Relaxed structures from a DFT study of interstitial H near the interface of Hf0.5Zr0.5O2/SiO2 on Si(001)

They can include metastable forms and reference structures, such as a clean host or a free molecule. Learned potentials proposed many of the starting structures, and made any amorphous part.

A periodic cell (H5Hf17O130Si122Zr16, charge +1), relaxed in r2SCAN:
290
Lattice="10.8885 0 0 0 10.8885 0 1.0861 -0.355 38.0228" pbc="T T T"
O 2.852 2.74 0.12
O 8.321 8.118 0.185
Si 4.028 3.868 0.293
Si 9.455 9.284 0.277
Si 1.592 1.744 0.419
Si 2.005 7.067 0.403
Si 4.107 9.398 0.421
Si 7.204 6.98 0.508
Si 7.51 1.812 0.582
Si 9.183 3.59 0.606
Si 2.829 0.064 1.614
Si 0.24 8.166 1.554
Si 8.481 0.032 1.726
Si 5.672 2.795 1.658
Si 3.03 5.473 1.733
Si 5.636 8.207 1.748
Si 8.315 5.396 1.803
Si 0.104 2.777 1.854
Si 4.272 1.389 2.981
Si 9.788 6.806 3.007
Si 1.535 9.546 3.006
Si 1.562 4.167 3.079
Si 4.349 6.814 3.136
Si 7.035 9.582 3.056
Si 9.789 1.307 3.198
Si 6.93 4.114 3.164
Si 5.63 0.038 4.391
Si 2.931 2.748 4.384
Si 8.353 2.716 4.445
Si 0.218 5.501 4.449
Si 2.917 8.2 4.391
Si 8.407 8.177 4.378
Si 0.262 -0.038 4.5
Si 5.651 5.478 4.541
Si 1.611 1.382 5.798
Si 6.986 1.373 5.788
Si 4.256 4.091 5.808
Si 9.737 4.101 5.782
Si 7.062 6.846 5.814
Si 1.574 6.857 5.789
Si 9.741 9.51 5.802
Si 4.288 9.552 5.771
Si 8.367 0.007 7.121
Si 0.218 2.738 7.14
Si 5.642 2.74 7.145
Si 2.917 5.482 7.141
Si 5.666 8.2 7.146
Si 2.955 0.026 7.168
Si 8.397 5.459 7.172
Si 0.211 8.17 7.17
Si 4.32 1.387 8.53
Si 9.721 1.371 8.486
Si 1.568 4.125 8.498
Si 7.004 4.091 8.508
Si 4.3 6.817 8.503
Si 9.75 6.818 8.544
Si 1.575 9.537 8.511
Si 7.035 9.555 8.511
Si 11.06 -0.012 9.841
Si 2.961 2.793 9.843
Si 5.702 0.033 9.874
Si 8.352 2.716 9.864
Si 5.655 5.453 9.875
Si 11.104 5.452 9.891
Si 2.956 8.187 9.868
Si 8.373 8.185 9.887
Si 1.567 1.392 11.082
Si 9.691 4.096 11.205
Si 1.588 6.825 11.229
Si 7 6.822 11.237
Si 4.365 9.543 11.203
Si 7.031 1.364 11.299
Si 4.324 4.107 11.284
Si 9.708 9.545 11.28
Si 2.981 0.098 12.402
Si 11.065 2.668 12.444
Si 2.967 5.512 12.613
Si 8.353 5.47 12.596
Si 5.691 8.19 12.641
Si 11.113 8.181 12.59
Si 8.331 -0.031 12.714
Si 5.684 2.731 12.675
Si 1.534 4.042 13.733
Si 1.68 9.619 13.738
Si 4.283 1.312 13.949
Si 9.79 1.339 13.939
Si 7.029 4.118 14.045
Si 9.745 6.826 13.961
Si 4.262 6.915 14.043
Si 7.005 9.489 14.178
Si 2.625 2.512 15.086
Si 10.951 5.191 15.098
Si 0.565 0.191 15.154
Si 8.747 2.979 15.221
Si 3.277 8.758 15.208
Si 5.86 5.766 15.306
Si 5.087 10.394 15.259
Si 8.241 7.851 15.486
O 1.573 1.385 15.654
O 9.859 4.096 15.725
O 7.06 6.767 15.784
H 0.851 5.811 16.188
O 3.074 3.346 16.415
O 11.165 10.211 16.527
O 8.217 2.214 16.573
H 5.35 -0.066 16.665
O 5.122 5.4 16.718
O 2.456 8.595 16.66
O 8.883 8.086 17.001
Si 1.258 9.33 17.486
Si 2.648 3.388 17.969
O 6.559 3.63 17.967
O 10.037 5.913 18.044
Si 7.914 2.754 18.061
O 1.123 3.98 18.135
Si 5.351 4.69 18.133
Si 9.777 7.506 18.227
O 11.211 8.25 18.248
O 2.76 1.891 18.554
O 9.298 3.459 18.593
O 1.955 10.258 18.613
O 3.881 4.214 18.661
Si 10.559 4.51 18.68
O 7.459 1.556 19.033
O 5.952 5.67 19.29
Si 2.156 0.72 19.458
O 9.016 7.747 19.685
O 0.721 1.3 19.974
O 6.72 10.088 19.986
Si 7.619 0.546 20.259
O 10.809 4.803 20.259
O 9.23 0.291 20.375
O 3.096 0.379 20.737
Si 6.437 5.288 20.783
Si 10.462 1.064 21.054
O 7.9 4.668 21.076
Si 9.211 8.05 21.267
Hf 6.011 8.85 21.316
O 5.394 4.259 21.472
O 6.425 6.761 21.497
O 10.396 9.013 21.6
O 7.213 1.125 21.708
O 3.204 2.89 21.711
O 3.227 5.679 21.705
Zr 9.777 4.534 21.844
O 10.087 2.458 21.885
O 4.186 8.189 21.974
Si 3.924 4.258 22.111
O 7.861 8.667 22.084
O 9.373 6.674 22.178
O 1.588 7.697 22.185
O 11.07 0.328 22.375
Si 3.035 7.122 22.407
H 1.809 2.549 22.525
Hf 3.476 0.923 22.564
O 5.28 10.391 22.567
Zr 0.74 9.265 23.133
O 11.332 4.815 23.286
O 2.626 10.03 23.26
O 1.724 2.109 23.417
Zr 7.561 6.659 23.37
Hf 6.692 0.819 23.591
O 5.046 1.943 23.581
O 3.775 4.4 23.801
O 6.447 5.015 23.835
Hf 10.479 1.602 23.951
O 8.852 4.906 23.989
O 8.489 1.984 24.052
O 3.326 7.104 24.091
O 5.852 7.6 24.104
Zr 4.441 9.187 24.175
Hf 1.838 4.024 24.54
O 11.507 7.88 24.722
O 10.72 -0.171 24.801
Zr 10.358 6.142 24.79
O 8.687 7.519 24.842
O 6.274 10.12 24.88
Hf 5.013 5.88 25.008
O 3.738 0.32 25.102
Zr 7.512 3.628 25.064
O 11.103 2.954 25.35
O 6.631 1.653 25.584
Zr 4.551 2.17 25.706
O 1.265 5.535 25.701
O 5.572 3.999 25.937
O 2.722 2.975 26.051
Hf 2.154 7.361 26.115
O 3.716 8.76 26.075
O 6.662 6.275 26.344
O 3.72 5.971 26.53
O 8.626 9.776 26.57
O 9.704 6.017 26.651
Zr 6.826 -0.224 26.815
Hf 8.26 7.61 26.863
O 1.277 9.124 26.947
Hf 10.534 10.446 26.854
O 1.481 0.759 26.958
O 7.978 3.758 26.963
Zr 3.048 10.479 27.002
O 9.94 1.461 27.179
O 4.738 0.889 27.385
Hf 0.929 2.671 27.355
O 6.508 8.814 27.622
Zr 6.48 4.939 27.95
O 1.955 6.933 28.146
O 9.948 7.929 28.1
O 7.282 1.136 28.257
O 10.367 3.941 28.268
O 2.224 3.79 28.444
Hf 8.857 2.52 28.483
O 4.895 3.689 28.509
Zr 3.365 5.487 28.605
O 7.984 6.207 28.613
Hf 9.916 5.874 28.848
O 5.203 6.434 28.9
O 10.609 10.341 28.941
O 2.773 9.725 28.972
Zr 11.7 8.522 29.085
Zr 5.598 1.902 29.279
O 0.914 1.873 29.427
O 7.28 3.485 29.479
Hf 5.767 8.356 29.48
O 5.412 10.485 29.722
O 3.72 1.511 29.951
O 11.057 6.925 30.195
Hf 2.352 2.969 30.329
O 9.257 1.896 30.359
O 2.932 5.09 30.487
O 7.373 8.206 30.466
Hf 3.616 10.375 30.619
Zr 10.871 0.489 30.693
O 9.523 4.703 30.805
O 4.41 8.483 30.98
O 11.766 9.366 30.996
O 5.813 2.537 31.327
Zr 7.896 3.27 31.515
O 1.957 0.879 31.681
O 1.016 3.697 31.725
Si 10.548 4.526 32.037
Si 7.694 8.414 32.039
O 3.464 3.354 32.192
O 7.048 4.974 32.16
O 9.157 7.855 32.294
Hf 11.147 7.874 32.267
O 9.855 0.12 32.389
O 2.381 7.222 32.351
O 7.446 9.966 32.392
Si 4.817 2.6 32.621
Zr 2.497 5.187 32.6
O 7.765 1.71 32.714
O 11.203 5.826 32.722
O 3.185 9.843 32.772
O 6.482 7.615 32.863
Si 8.375 0.255 33.031
O 4.269 1.099 32.962
Si 2.742 0.485 33.083
O 9.725 3.612 33.136
O 4.711 5.962 33.066
Hf 4.042 7.965 33.066
Si 6.36 5.964 33.207
O 5.434 3.325 33.939
O 11.177 8.743 34.03
O 1.916 0.792 34.395
O 2.413 5.234 34.545
O 8.222 0.076 34.645
O 7.179 5.849 34.605
Si 9.963 3.452 34.809
O 3.39 7.648 34.911
O 11.493 2.895 35.126
O 8.764 2.522 35.319
O 9.242 7.486 35.325
O 3.469 2.563 35.393
O 9.629 4.93 35.354
Si 1.941 1.973 35.527
Si 5.098 2.818 35.478
Si 10.73 8.17 35.471
O 6.178 1.587 35.62
Si 8.479 6.076 35.574
Si 2.422 6.495 35.569
Si 7.79 1.26 35.664
O 11.801 7.012 35.831
O 5.428 3.837 36.702
O 10.79 9.261 36.695
O 1.856 1.289 36.988
O 2.857 5.919 37.015
O 7.866 6.004 37.07
O 8.158 0.807 37.154
H 5.84 9.609 37.228
H 10.742 3.646 37.29
O 4.11 7.906 37.965

A periodic cell (H5Hf17O130Si122Zr16, net moment 1 μB), relaxed in r2SCAN:
290
Lattice="10.8885 0 0 0 10.8885 0 1.0861 -0.355 38.0228" pbc="T T T"
O 2.862 2.713 0.146
O 8.327 8.095 0.216
Si 4.033 3.847 0.292
Si 9.462 9.259 0.281
Si 1.594 1.721 0.412
Si 2.009 7.039 0.39
Si 4.116 9.374 0.435
Si 7.205 6.956 0.507
Si 7.51 1.785 0.576
Si 9.186 3.559 0.614
Si 2.827 0.036 1.618
Si 0.245 8.132 1.554
Si 8.479 0.003 1.727
Si 5.674 2.765 1.661
Si 3.026 5.444 1.731
Si 8.31 5.363 1.806
Si 5.639 8.173 1.76
Si 0.105 2.74 1.861
Si 4.275 1.355 2.984
Si 9.791 6.768 3.006
Si 1.537 9.508 3.009
Si 1.566 4.129 3.082
Si 4.347 6.776 3.141
Si 7.04 9.547 3.063
Si 9.788 1.268 3.204
Si 6.932 4.077 3.171
Si 5.629 -0.003 4.395
Si 2.932 2.707 4.389
Si 8.409 8.134 4.382
Si 2.916 8.158 4.398
Si 8.352 2.675 4.453
Si 5.648 5.435 4.548
Si 0.216 5.457 4.451
Si 0.259 10.805 4.505
Si 1.612 1.335 5.802
Si 6.986 1.325 5.795
Si 4.258 4.043 5.818
Si 9.739 4.054 5.789
Si 1.574 6.808 5.795
Si 7.064 6.8 5.819
Si 4.29 9.506 5.777
Si 9.741 9.459 5.81
Si 8.364 -0.047 7.129
Si 0.217 2.686 7.147
Si 2.954 -0.025 7.175
Si 5.642 2.686 7.156
Si 2.911 5.428 7.15
Si 8.396 5.407 7.178
Si 0.21 8.115 7.179
Si 5.665 8.149 7.153
Si 4.32 1.331 8.542
Si 9.722 1.311 8.492
Si 7.009 4.033 8.517
Si 1.567 4.065 8.512
Si 4.299 6.76 8.507
Si 1.575 9.481 8.517
Si 7.032 9.499 8.523
Si 9.752 6.756 8.555
Si 11.061 -0.071 9.85
Si 5.696 -0.026 9.891
Si 2.958 2.729 9.859
Si 8.356 2.651 9.874
Si 5.65 5.39 9.877
Si 11.099 5.384 9.91
Si 2.952 8.125 9.874
Si 8.373 8.122 9.894
Si 1.566 1.323 11.103
Si 9.696 4.013 11.231
Si 1.591 6.759 11.238
Si 6.998 6.751 11.235
Si 4.354 9.478 11.216
Si 7.032 1.305 11.312
Si 4.326 4.043 11.295
Si 9.711 9.48 11.285
Si 2.966 0.021 12.43
Si 11.077 2.589 12.486
Si 2.97 5.446 12.626
Si 8.33 5.381 12.596
Si 5.687 8.115 12.636
Si 11.109 8.107 12.595
Si 8.335 -0.098 12.716
Si 5.683 2.669 12.693
Si 1.556 3.976 13.765
Si 1.672 9.529 13.771
Si 9.728 6.734 13.933
Si 4.285 1.242 13.961
Si 9.79 1.244 13.974
Si 7.014 4.053 14.083
Si 4.277 6.841 14.053
Si 7 9.415 14.158
Si 2.643 2.437 15.123
Si 10.943 5.122 15.096
Si 0.571 0.095 15.207
Si 8.74 2.896 15.234
Si 3.298 8.677 15.218
Si 5.098 10.321 15.261
Si 5.841 5.702 15.371
Si 8.231 7.774 15.439
O 1.562 1.32 15.621
O 9.862 4.014 15.711
O 7.055 6.706 15.825
H 0.85 5.775 16.159
O 3.075 3.149 16.52
O 8.198 2.127 16.576
O 11.282 10.185 16.637
H 5.374 -0.144 16.665
O 2.51 8.494 16.679
O 5.054 5.368 16.768
O 8.967 8.082 16.886
Si 1.369 9.255 17.561
O 6.48 3.551 17.872
O 10.027 5.867 17.922
Si 7.845 2.699 18.049
Si 2.547 3.281 18.044
O 1.05 3.954 18.076
Si 9.806 7.456 18.127
Si 5.284 4.597 18.169
O 11.248 8.19 18.26
O 9.204 3.457 18.552
Si 10.487 4.478 18.64
O 3.823 4.08 18.704
O 2.168 10.106 18.696
O 2.415 1.846 18.758
O 7.37 1.534 19.038
O 5.921 5.534 19.329
O 8.966 7.654 19.531
Si 2.105 0.542 19.646
O 6.372 10.077 19.914
O 8.948 -0.185 20.034
O 11.418 0.601 20.122
Si 7.432 0.41 20.176
O 10.739 4.786 20.2
Si 6.384 5.273 20.861
Si 10.286 10.656 20.883
O 3.005 0.525 20.969
Si 9.195 8.034 21.08
O 10.516 9.019 21.128
O 7.864 4.719 21.196
Hf 5.909 8.857 21.368
H 11.024 2.366 21.519
O 5.308 4.236 21.522
O 6.352 6.774 21.503
O 7.306 0.976 21.666
O 3.232 5.779 21.78
Zr 9.812 4.628 21.896
O 4.054 8.277 21.911
O 7.923 8.703 21.895
O 10.275 2.611 22.08
O 9.47 6.789 22.092
O 2.886 3.162 22.216
Si 3.911 4.396 22.29
O 1.467 7.704 22.268
O 10.371 0.067 22.47
Si 2.957 7.213 22.459
O 5.329 10.34 22.621
Hf 3.231 1.105 22.897
O 11.391 4.942 23.206
Zr 7.632 6.726 23.349
Zr 11.549 9.254 23.295
O 2.46 9.985 23.36
O 5.073 2.015 23.469
Hf 6.66 0.854 23.561
O 1.477 1.765 23.618
O 8.9 4.976 23.946
O 6.5 5.119 23.86
Hf 10.378 1.561 23.996
O 8.405 2.087 23.962
O 3.881 4.585 23.954
O 5.89 7.696 24.023
O 3.339 7.245 24.116
Hf 1.849 3.764 24.239
Zr 4.423 9.252 24.195
Zr 10.475 6.049 24.846
O 8.742 7.545 24.822
O 11.481 7.883 24.797
O 10.721 -0.231 24.865
O 6.257 10.183 24.918
O 3.731 0.384 24.987
Hf 5.059 6.003 25.038
Zr 7.509 3.672 25.054
O 10.968 3.118 25.282
O 6.603 1.731 25.542
Zr 4.492 2.333 25.581
O 1.419 5.515 25.571
O 2.623 3.065 26.016
O 5.612 4.122 25.986
Hf 2.177 7.358 26.134
O 3.721 8.843 26.105
O 6.706 6.383 26.355
O 3.807 6.115 26.592
O 8.606 9.839 26.583
O 9.77 6.06 26.694
Zr 6.767 -0.157 26.813
Hf 8.297 7.686 26.844
O 8.008 3.818 26.95
Hf 10.519 10.479 26.893
O 1.452 0.844 26.956
O 1.279 9.173 26.968
Zr 3.04 10.578 26.976
O 9.922 1.523 27.119
Hf 0.908 2.786 27.236
O 4.725 0.928 27.342
O 6.524 8.861 27.63
Zr 6.496 5.002 27.93
O 9.962 8.009 28.103
O 7.276 1.21 28.241
O 1.915 6.929 28.151
O 10.37 3.994 28.279
O 2.211 3.831 28.432
Hf 8.867 2.57 28.46
O 4.882 3.766 28.514
Zr 3.379 5.509 28.595
O 8.007 6.266 28.609
Hf 9.931 5.931 28.841
O 5.222 6.47 28.934
O 2.774 9.785 28.953
O 10.602 10.393 28.974
Zr 0.834 8.573 29.078
Zr 5.578 1.963 29.216
O 0.881 1.929 29.441
O 7.281 3.541 29.457
Hf 5.786 8.389 29.464
O 5.413 10.524 29.701
O 3.714 1.554 29.932
O 11.049 6.991 30.215
Hf 2.333 3.001 30.297
O 9.23 1.937 30.358
O 2.921 5.139 30.484
O 7.387 8.246 30.469
Hf 3.626 10.416 30.594
Zr 10.875 0.547 30.691
O 9.522 4.735 30.822
O 4.42 8.525 30.978
O 0.904 9.415 31.002
O 5.815 2.572 31.306
Zr 7.891 3.297 31.481
O 1.97 0.919 31.683
O 1.023 3.736 31.732
Si 10.551 4.558 32.046
Si 7.699 8.463 32.036
O 3.469 3.392 32.178
O 7.062 5.007 32.161
Hf 11.152 7.914 32.243
O 2.383 7.258 32.348
O 9.162 7.916 32.318
O 9.857 0.171 32.399
O 7.439 10.015 32.386
Si 4.823 2.639 32.598
Zr 2.495 5.218 32.569
O 7.761 1.762 32.733
O 11.202 5.864 32.727
O 3.204 9.88 32.779
O 6.494 7.656 32.868
Si 8.373 0.302 33.019
O 4.28 1.145 32.971
Hf 4.048 8 33.041
Si 2.757 0.52 33.072
O 4.724 5.999 33.057
O 9.747 3.635 33.155
Si 6.371 6.002 33.195
O 5.43 3.355 33.936
O 11.194 8.757 34.04
O 1.929 0.817 34.391
O 2.425 5.246 34.531
O 8.226 0.099 34.638
O 7.186 5.878 34.604
Si 9.975 3.47 34.812
O 3.407 7.667 34.91
O 11.501 2.912 35.155
O 8.785 2.537 35.349
O 9.256 7.495 35.349
O 3.477 2.58 35.42
O 9.636 4.94 35.379
Si 1.95 1.986 35.525
Si 5.103 2.837 35.463
Si 2.442 6.505 35.546
Si 10.75 8.172 35.467
O 6.188 1.611 35.621
Si 8.484 6.088 35.569
Si 7.798 1.277 35.655
O 11.823 7.022 35.847
O 5.43 3.835 36.715
O 10.796 9.252 36.713
O 1.863 1.286 36.987
O 2.875 5.911 36.998
O 8.151 0.8 37.149
O 7.863 6.005 37.07
H 5.857 9.587 37.249
H 10.757 3.626 37.308
O 4.119 7.883 37.986

A periodic cell (H5Hf17O130Si122Zr16, net moment 1 μB), relaxed in r2SCAN:
290
Lattice="10.8885 0 0 0 10.8885 0 1.0861 -0.355 38.0228" pbc="T T T"
O 2.854 2.743 0.147
O 8.321 8.124 0.199
Si 4.032 3.869 0.295
Si 9.46 9.285 0.266
Si 1.593 1.744 0.426
Si 2.009 7.068 0.395
Si 4.111 9.403 0.425
Si 7.205 6.982 0.505
Si 7.513 1.812 0.58
Si 9.186 3.591 0.609
Si 0.244 8.167 1.548
Si 2.833 0.066 1.62
Si 8.488 0.034 1.723
Si 5.677 2.797 1.66
Si 3.033 5.477 1.731
Si 5.639 8.209 1.75
Si 8.316 5.398 1.804
Si 0.106 2.779 1.861
Si 4.276 1.392 2.983
Si 9.791 6.809 3.004
Si 1.536 9.546 3.005
Si 1.566 4.171 3.079
Si 4.35 6.817 3.136
Si 7.04 9.586 3.055
Si 9.79 1.308 3.201
Si 6.933 4.117 3.166
Si 5.635 0.04 4.391
Si 8.355 2.718 4.447
Si 2.934 2.752 4.384
Si 0.22 5.504 4.448
Si 2.918 8.202 4.392
Si 8.41 8.18 4.377
Si 0.264 -0.038 4.5
Si 5.653 5.48 4.542
Si 1.613 1.385 5.797
Si 6.987 1.375 5.79
Si 4.258 4.094 5.809
Si 9.739 4.104 5.782
Si 7.065 6.849 5.813
Si 1.576 6.859 5.79
Si 9.743 9.512 5.802
Si 4.291 9.554 5.771
Si 8.37 0.009 7.122
Si 0.22 2.74 7.14
Si 5.643 2.743 7.146
Si 2.918 5.485 7.142
Si 5.668 8.202 7.146
Si 2.957 0.029 7.168
Si 8.399 5.461 7.171
Si 0.212 8.172 7.171
Si 4.321 1.39 8.53
Si 9.722 1.373 8.487
Si 1.569 4.128 8.499
Si 7.005 4.094 8.508
Si 4.303 6.819 8.504
Si 9.751 6.82 8.544
Si 1.577 9.539 8.509
Si 7.036 9.556 8.511
Si 11.062 -0.01 9.84
Si 2.963 2.797 9.842
Si 5.703 0.036 9.873
Si 8.352 2.719 9.865
Si 5.657 5.456 9.876
Si 11.103 5.455 9.891
Si 2.958 8.19 9.868
Si 8.373 8.185 9.889
Si 1.569 1.395 11.078
Si 9.688 4.101 11.207
Si 1.589 6.827 11.227
Si 7.001 6.822 11.242
Si 4.368 9.546 11.203
Si 7.03 1.368 11.299
Si 4.326 4.111 11.285
Si 9.709 9.546 11.278
Si 2.984 0.103 12.398
Si 11.066 2.671 12.437
Si 2.968 5.517 12.613
Si 8.35 5.469 12.606
Si 5.691 8.193 12.644
Si 11.114 8.182 12.588
Si 8.33 -0.03 12.709
Si 5.684 2.736 12.679
Si 1.535 4.043 13.725
Si 1.683 9.623 13.728
Si 4.281 1.316 13.949
Si 9.788 1.342 13.927
Si 9.747 6.83 13.962
Si 4.259 6.922 14.046
Si 7.022 4.119 14.061
Si 7.008 9.492 14.179
Si 0.558 0.192 15.139
Si 2.621 2.516 15.087
Si 10.956 5.192 15.095
Si 8.749 2.971 15.224
Si 3.276 8.77 15.209
Si 5.85 5.774 15.322
Si 5.09 10.401 15.258
Si 8.247 7.856 15.493
O 1.566 1.386 15.638
O 9.863 4.093 15.703
O 7.064 6.771 15.764
H 0.867 5.809 16.176
O 3.063 3.357 16.407
O 11.145 10.201 16.495
O 8.242 2.191 16.571
H 5.355 -0.057 16.661
O 5.11 5.445 16.737
O 2.454 8.621 16.652
O 8.884 8.085 16.999
Si 1.242 9.343 17.479
O 6.563 3.642 17.866
Si 2.642 3.394 17.97
O 10.049 5.909 18.002
Si 7.91 2.76 18.051
O 1.122 3.995 18.127
Si 5.361 4.69 18.134
Si 9.781 7.495 18.227
O 11.214 8.242 18.222
O 2.739 1.893 18.536
O 9.289 3.478 18.569
O 3.889 4.206 18.648
O 1.905 10.293 18.593
Si 10.555 4.518 18.682
O 7.432 1.603 19.044
O 5.979 5.62 19.309
Si 2.103 0.748 19.459
O 9.041 7.708 19.681
O 0.669 1.353 19.942
O 6.722 10.161 20.076
Si 7.594 0.609 20.299
O 10.79 4.821 20.251
O 9.207 0.353 20.389
O 3.001 0.394 20.744
Si 6.409 5.267 20.829
Si 10.445 1.108 21.062
O 7.888 4.688 21.126
Si 9.223 8.045 21.267
Hf 5.96 8.831 21.35
O 5.365 4.214 21.477
O 6.334 6.725 21.551
O 10.397 9.039 21.56
O 7.217 1.268 21.72
O 3.131 2.918 21.71
O 3.237 5.696 21.708
O 10.083 2.498 21.901
Zr 9.779 4.567 21.869
O 4.14 8.218 22.047
Si 3.896 4.258 22.125
O 7.866 8.597 22.057
O 9.415 6.682 22.203
O 1.559 7.688 22.203
O 11.059 0.362 22.372
Si 3.003 7.115 22.448
O 5.137 10.596 22.499
Hf 3.434 0.921 22.575
H 1.841 2.6 22.551
Zr 0.72 9.285 23.127
O 11.327 4.846 23.303
O 2.571 10.055 23.279
Zr 7.54 6.665 23.371
O 1.68 2.169 23.45
Hf 6.62 0.895 23.555
O 4.992 2.039 23.62
O 3.748 4.407 23.812
O 6.44 4.993 23.852
Hf 10.467 1.634 23.957
O 8.846 4.925 23.998
O 8.477 2.025 24.068
O 3.294 7.058 24.113
Zr 4.526 9.195 24.073
O 5.859 7.526 24.22
Hf 1.821 4.047 24.566
O 11.493 7.903 24.727
O 10.699 -0.149 24.799
Zr 10.351 6.169 24.795
O 6.308 10.149 24.806
O 8.671 7.525 24.858
Hf 5.002 5.856 25.03
O 3.733 0.358 25.103
Zr 7.516 3.644 25.083
O 11.075 2.981 25.38
O 6.613 1.664 25.584
Zr 4.533 2.193 25.716
O 1.242 5.562 25.725
O 5.574 4.003 25.985
O 3.732 8.766 26.041
O 2.7 2.997 26.08
Hf 2.172 7.384 26.092
O 6.675 6.25 26.393
O 3.708 5.963 26.553
O 8.626 9.771 26.573
O 9.677 6.011 26.661
Zr 6.832 -0.212 26.761
Hf 10.539 10.444 26.838
Hf 8.246 7.604 26.868
O 1.278 9.127 26.94
Zr 3.064 10.47 26.949
O 1.478 0.758 26.961
O 7.972 3.745 26.998
O 9.938 1.453 27.189
O 4.738 0.883 27.395
Hf 0.924 2.666 27.355
O 6.489 8.835 27.611
Zr 6.475 4.929 27.978
O 1.959 6.947 28.149
O 9.951 7.924 28.101
O 7.278 1.116 28.248
O 10.357 3.93 28.287
Hf 8.848 2.506 28.48
O 4.88 3.681 28.544
O 2.202 3.804 28.464
Zr 3.354 5.499 28.604
O 7.985 6.194 28.654
Hf 9.915 5.87 28.837
O 5.193 6.442 28.919
O 10.611 10.338 28.944
O 2.782 9.714 28.953
Zr 11.708 8.52 29.068
Zr 5.59 1.873 29.273
O 0.916 1.869 29.447
O 7.27 3.454 29.499
Hf 5.753 8.373 29.463
O 5.396 10.491 29.751
O 3.71 1.504 29.969
O 11.053 6.928 30.203
Hf 2.357 2.973 30.328
O 9.25 1.88 30.37
O 2.927 5.098 30.503
O 7.361 8.232 30.456
Hf 3.582 10.367 30.608
Zr 10.869 0.485 30.684
O 9.519 4.685 30.825
O 4.401 8.48 30.985
O 0.908 9.364 30.991
O 5.817 2.509 31.346
Zr 7.895 3.251 31.51
O 1.957 0.872 31.701
O 1.022 3.692 31.74
Si 10.551 4.516 32.046
Si 7.691 8.419 32.026
O 3.471 3.354 32.2
O 7.052 4.959 32.17
Hf 11.146 7.867 32.238
O 9.154 7.861 32.284
O 9.862 0.102 32.397
O 2.377 7.219 32.358
O 7.443 9.965 32.41
Si 4.818 2.592 32.629
Zr 2.495 5.184 32.59
O 7.781 1.709 32.744
O 11.2 5.823 32.728
O 3.19 9.84 32.791
O 6.487 7.609 32.854
Si 8.386 0.248 33.037
O 4.264 1.107 33.012
Hf 4.045 7.964 33.047
Si 2.744 0.48 33.095
O 4.715 5.96 33.071
O 9.741 3.604 33.159
Si 6.363 5.961 33.201
O 5.435 3.325 33.95
O 11.181 8.728 34.021
O 1.917 0.787 34.413
O 2.416 5.228 34.549
O 7.181 5.852 34.607
O 8.236 0.069 34.658
Si 9.97 3.45 34.819
O 3.4 7.649 34.913
O 11.498 2.894 35.156
O 8.778 2.519 35.349
O 9.249 7.482 35.336
O 3.474 2.559 35.424
O 9.63 4.925 35.376
Si 1.946 1.968 35.536
Si 5.102 2.814 35.479
Si 10.741 8.162 35.459
O 6.186 1.586 35.635
Si 8.48 6.074 35.571
Si 2.432 6.495 35.557
Si 7.798 1.255 35.665
O 11.812 7.014 35.846
O 5.433 3.832 36.712
O 10.791 9.257 36.69
O 1.858 1.285 37.004
O 2.869 5.92 37.013
O 7.864 6.009 37.072
O 8.155 0.799 37.163
H 5.845 9.617 37.235
H 10.758 3.656 37.302
O 4.114 7.912 37.974
